According to MS2, Zr3Si5C8 (P-4, #81) ((100)-plane biaxial strain: +0.5%) has a V/N of 12.4 Å³ per atom. At the SevenNet-l3i5 (machine-learned potential) level, TaAs (P63/mmc) shows a V/N of 17.6 Å³ per atom.